With rev-vdW-DF2, we obtain for Rh substituting for one Al atom in the top layer of Al/Sc-terminated Al3Sc(111) (optimized geometry has Rh off its nominal site) a height of Rh above the clean surface's top atoms of -1.04 Å, a displacement of Rh from the lattice site of 2.01 Å, a distance from Rh to the nearest Al of 2.41 Å, a Bader charge of Rh of -2.85 e and a largest displacement of a host atom of 0.56 Å.